Computed values

| Compound | Symmetry | Theory | Magnetization M [μB/atom] |
|---|---|---|---|
| Co4Si3P | No. 146 | r2SCAN | 0.0 |
| defect chalcopyrite cadmium thioaluminate | - | r2SCAN | 0.0 |